r2SCAN meta-GGA run on Th-Ru-Sn compound Th6RuSn2 in P-62m finished: unscreened plasma energy of the conduction electrons = 2.69 eV, lowest bare plasma energy over all polarisations = 2.13 eV, lowest plasmon energy = 13.88 eV, Q_LSP (−ε′/ε″) at 633 nm = 0.55, solar absorptance αs (opaque) = 33 %, T_vis of a 10 nm film = 21 %
r2SCAN meta-GGA run on Nb-Mo compound Nb7Mo5 in Cmmm finished: stiffness coefficient c44 = 47.8 GPa, stiffness coefficient c55 = 49.6 GPa, stiffness coefficient c66 = 45.8 GPa